Calculated properties

Compound	Case	Functional	Remark	Result
Ru(0001) (clean)	band of the symmetric Mo-O stretch of O bonded to Mo and Ru (one mode per cell) at the reacting site before the step MoO2Cl* → MoO2* + Cl* (earlier: MoO2Cl2 dissociates at its bond to Cl), 1.0 nm² supercell	PBEsol	not checked against measurements	absolute IR intensity A per cell (E-field perpendicular to the surface) 0.8 km/mol
otherwise H-covered Si(110)	band of the umbrella of CH3 bonded to Ga (2 modes per cell) at the reacting site after the step Ga(CH3)3(g) → Ga(CH3)2* + CH3* (at two bonded surface atoms (bare Si and bare Si)), 1.3 nm² cell	PBEsol	not checked against measurements; the product may have lower forms	absolute IR intensity A per cell (E-field perpendicular to the surface) 2.6 km/mol
alpha-cristobalite SiO2 (101) surface carrying 4.9 × 10¹⁴ single silanols/cm²	band of the symmetric C-H stretch of CH2 bonded to C and O (one mode per cell) at the reacting site after the step O-H* + SiMe3(OEt) → O-SiMe2(OEt)* + CH4, 1.6 nm² supercell	rev-vdW-DF2	not checked against measurements; the product may have lower forms	absolute IR intensity A per cell (E-field perpendicular to the surface) 29 km/mol
β-Si3N4(0001) with 6.0 NH2/nm² and 6.0 NH/nm²	band of the Si-N stretch of NH2 bonded to Si (mixed with the motion of the slab's own bonds; the lower in wavenumber of 2 such; one mode per cell) at the reacting site after the step N-H* + Hf(NEtMe)4 → N-Hf(NEtMe)3* + HNEtMe, 1.5 nm² supercell	PBEsol	not checked against measurements; the product may have lower forms; less sure, as it couples to atoms that were held	absolute IR intensity A per cell (E-field perpendicular to the surface) 21 km/mol
Ge(100)-(2×1), with one H on each dimer atom	band of the C-H stretch of CH2 bonded to C and N (the higher in wavenumber of 2 such; one mode per cell) at the reacting site after the step Ge-H* + Hf(NEtMe)4 → Ge-NEtMe* + HfH(NEtMe)3, 1.3 nm² cell	rev-vdW-DF2	not checked against measurements; the product may have lower forms	absolute IR intensity A per cell (E-field perpendicular to the surface) 4.0 km/mol
OH-covered monoclinic HfO2(-111) (2.3 terminal OH nm⁻², 2.3 bridging OH nm⁻²)	band of the C-H stretch of CH3 bonded to Al and Hf (the higher in wavenumber of 2 such; one mode per cell) at the reacting site after the step O-H* + AlMe3 → O-AlMe2* + CH4, 1.3 nm² supercell	rev-vdW-DF2	not checked against measurements; the product may have lower forms	absolute IR intensity A per cell (E-field perpendicular to the surface) 13 km/mol
hydroxylated α-Al2O3(0001) surface with 15.3 bridging OH groups per nm²	band of the bend of OH bonded to two Al (the highest in wavenumber of 3 such; one mode per cell) at the reacting site after the step O-H* + SiPh(OMe)3 → O-SiPh(OMe)2* + MeOH, 1.4 nm² supercell	PBEsol	not checked against measurements; the product may have lower forms; rough, from few k-points	total in-plane IR intensity per cell (both components added) 160 km/mol
Cu(100) (clean)	band of the umbrella of CH3 bonded to Si (3 modes per cell) at the reacting site after the step SiMe3(NMe2) → SiMe3* + NMe2*, 1.0 nm² supercell	rev-vdW-DF2	not checked against measurements; the product may have lower forms	absolute IR intensity A per cell (E-field perpendicular to the surface) 0.9 km/mol
OH-terminated amorphous InGaZnO4 (6.9 OH nm⁻²)	band of the bend of OH bonded to Si (one mode per cell) at the reacting site after the step O-Si(SiCl3)Cl2* + H2O → O-Si(SiCl3)Cl(OH)* + HCl (earlier: Si2Cl6 binds at O-H and loses Cl as HCl; SiCl3 = trichlorosilyl), 1.2 nm² supercell	rev-vdW-DF2	not checked against measurements; one small patch, and a learned potential made the glass; the product may have lower forms	absolute IR intensity A per cell (E-field perpendicular to the surface) 36 km/mol
clean wurtzite ZnO(10-10)	band of the antisymmetric Zn-O stretch of O bonded to Mo and three Zn (mixed with the antisymmetric Mo-O stretch of O bonded to Mo and three Zn; the higher in wavenumber of 2 such; one mode per cell) at the reacting site after the step MoO2Cl2 → MoO2Cl* + Cl*, 1.3 nm² supercell	PBEsol	not checked against measurements; the product may have lower forms; less sure, as it couples to atoms that were held; rough, from few k-points	total in-plane IR intensity per cell (both components added) 460 km/mol
AlN(0001) with a full mixed monolayer on the first-layer Al atoms (75% NH2, 25% NH3)	band of the wag of NH2 bonded to Al (mixed with the rock of NH2 bonded to Al; Al-N stretch of NH2 bonded to Al; the highest in wavenumber of 4 such; one mode per cell), 1.0 nm² supercell	PBEsol	not checked against measurements; the slab has an unscreened polarization field	absolute IR intensity A per cell (E-field perpendicular to the surface) 9.7 km/mol
Mo(110) (clean)	band of the C-C stretch of CH bonded to two C and Ru (the lower in wavenumber of 2 such; one mode per cell) at the reacting site after the step RuCp2 → Ru(C5H5)* + C5H5*, 1.1 nm² supercell	rev-vdW-DF2	not checked against measurements; the product may have lower forms	absolute IR intensity A per cell (E-field perpendicular to the surface) 2.4 km/mol